First-principles data

| formula | method | remark | Al-C bond length in the transition state (breaking bond) [angstrom] | Bader charge on the adsorbate in the transition state (net) [e] | ZPE correction to the forward barrier [eV] |
|---|---|---|---|---|---|
| elementary step Al(C₂H₅)F* → AlF* + C₂H₅* on NiAl(110) with mixed Al/Ni termination | rev-vdW-DF2 | the saddle has no imaginary mode on a rigid slab | 3.05 | 0.06 | -0.04 |